{"formula": "Mg-La-Au-Al compound MgLaAuAl", "sg": "F-43m", "case": "(1 1 0) surface plane, slab thickness = 7.6 Å", "xc": "PBE", "vacuum work function [eV]": 3.52}
{"formula": "Ga8TeSe3S4", "case": "atomically thin sheet", "xc": "r2SCAN", "remark": "doubtful", "electron affinity (EA) [eV]": 3.71}
{"formula": "t-hafnium dioxide", "case": "(1 0 0) surface plane, slab thickness = 7.1 Å", "xc": "r2SCAN", "electron affinity (EA) [eV]": 1.78, "experiment": "HfO2 (phase not stated): electron affinity 2.5 eV"}
{"formula": "CoNiAs2", "sg": "P-3m1", "case": "(11-20) surface, 7.2 Å film", "xc": "LDA", "density of states within about 0.2 eV of the Fermi energy [states/eV per atom]": 0.641}
{"formula": "cassiterite (stannic oxide)", "case": "(1 1 0) surface plane, slab thickness = 10.1 Å", "xc": "LDA", "electron affinity (EA) [eV]": 6.84, "experiment": "SnO2 (P42/mnm): electron affinity 4.8 eV"}
{"formula": "D022 VNi3", "sg": "I4/mmm", "case": "(100) surface, 8.7 Å film", "xc": "PBEsol", "surface formation energy [J/m^2]": 3.04}
{"formula": "InGa2Al2As5", "sg": "Cm", "case": "(010) surface, 6.2 Å film", "xc": "PBE", "surface formation energy [J/m^2]": 0.63}
{"formula": "RuNiSi2", "sg": "Pmn21", "case": "(100) surface, 7.5 Å film", "xc": "r2SCAN", "vacuum work function [eV]": 4.67}
{"formula": "Ge2AsP", "sg": "Cm", "xc": "PBE0@PBE", "calculated energy band gap [eV]": 1.22}
{"formula": "B1 barium monoxide", "case": "(0 0 1) surface plane, slab thickness = 11.0 Å", "xc": "rigid-ion Morse (force field)", "surface formation energy [J/m^2]": 0.58}
{"formula": "face-centered cubic gold", "case": "(1 1 0) surface plane, slab thickness = 4.3 Å", "xc": "PBE", "vacuum work function [eV]": 5.20, "experiment": "work function 5.2 eV (fcc, single crystal, (110) face)"}
{"formula": "half-Heusler YNiBi", "xc": "PBEsol", "calculated width of the largest electronic gap close to E_F [eV]": 0.210, "calculated occupied-unoccupied gap [eV]": 0.210}
{"formula": "GeSi2O6", "sg": "C2", "case": "substitutional N on the O site (site 3 of 3), with 4.17% nitrogen", "xc": "AM05", "total magnetic moment per cell [μ_B]": 1, "largest local spin magnetic moment μ_spin [μ_B]": 0.745}
{"formula": "ZrGeSb", "sg": "P4/nmm", "xc": "PBEsol", "density of states within about 0.2 eV of the Fermi energy [states/eV per atom]": 0.344}
{"formula": "RuGe", "sg": "Pm-3m", "xc": "PBEsol", "V/N [A^3/atom]": 13.5}
{"formula": "Ga7P4As2Sb", "sg": "P1", "case": "neutral Ga-site vacancy (next to 1 As, 1 P and 2 Sb), 28 atoms per supercell, pure elements as reference", "xc": "PET-OMAD-S (machine-learned potential)", "formation energy E_f [eV]": 2.21}
{"formula": "B2AlAsSb2", "sg": "P3m1", "case": "(11-20) surface plane, slab thickness = 7.6 Å", "xc": "PBE", "valence band maximum below the vacuum level [eV]": 4.84}
{"formula": "MnFeAl2Sn2", "sg": "P-4m2", "case": "(001) surface, 17.9 Å film", "xc": "PBEsol", "calculated energy band gap [eV]": 0.00}
{"formula": "tungsten mononitride", "sg": "P63mc", "xc": "PBE", "density of states within about 0.4 eV of the Fermi energy [states/eV per atom]": 0.676}
{"formula": "Mo4S3Se2Te3", "sg": "Cm", "case": "substitutional Bi on the Te site (site 3 of 3), 1 in every 6 substituted", "xc": "PBE+D3(BJ)", "substitutional energy [eV]": 1.13}
{"formula": "tin silicide (Sn3Si5)", "sg": "R3m", "case": "neutral Si-site vacancy (site 2 of 5), Si-rich environment, 32 atoms per supercell", "xc": "r²SCAN+rVV10", "remark": "doubtful: it includes the strain energy of another functional's geometry", "formation energy E_f [eV]": 2.11}
{"formula": "HfMn3Fe3Si4Ge2", "sg": "P1", "xc": "PBEsol", "remark": "not the ground state", "V/N [A^3/atom]": 12.5}
{"formula": "Mg-Ag compound MgAg2", "sg": "Immm", "case": "(0 0 1) surface plane, slab thickness = 13.3 Å", "xc": "PBE+SOC", "remark": "doubtful: it includes the strain energy of another functional's geometry", "surface formation energy [J/m^2]": 1.12}
{"formula": "magnesium cadmium zinc sulfide (MgCdZn3S5)", "sg": "R3m", "xc": "PBE+D3(BJ)", "CBM effective mass [m0]": 0.18}